DFT results

formula & case & theory & remark & result \\
\hline
amorphous mixed oxide of indium, gallium and zinc in the atomic proportions 2:3:1 & In atom (bonded to 6 O; 3.96 Å from the defect) at an O vacancy (charge +2; the missing O was bonded to 2 In and 2 Ga; nearest metals Ga at 2.4 Å, In at 2.5 Å, Ga at 2.6 Å, In at 2.9 Å and In at 3.6 Å) & LAK on r2SCAN geometries & such values missed their lab check, which had only other elements; a learned potential made the glass & nuclear quadrupole interaction constant C_Q(¹¹⁵In) 236 MHz \\
the reaction SiF2I2* → SiF2I* + I* on Co/Si-terminated CoSi2(110) & - & harmonic transition-state theory on RPBE//rev-vdW-DF2 & the reactant is unbound in this method, so this means little & log10(kf/s⁻¹) at 200 °C 10.0; log10(kf/s⁻¹) at 300 °C 10.4; log10(kf/s⁻¹) at 400 °C 10.7 \\